aluminium nitride, O–Be complex (O_N–Be_Al), charge 0, Cs symmetry, atom: the defect's Be, with 3 N as neighbours; r2SCAN meta-GGA; single-atom (Einstein) wavenumber (stiffest axis, with all other atoms held): 655 cm-1; single-atom (Einstein) wavenumber (middle axis, with all other atoms held): 642 cm-1; single-atom (Einstein) wavenumber (softest axis, with all other atoms held): 479 cm-1
4H-carborundum, vacancy–S complex (V_C–S_C), 4H polytype, charge +2, Cs symmetry, atom: the defect's S, with 4 Si as neighbours; HSE06 at r2SCAN's lattice; single-atom (Einstein) wavenumber (stiffest axis, with all other atoms held): 405 cm-1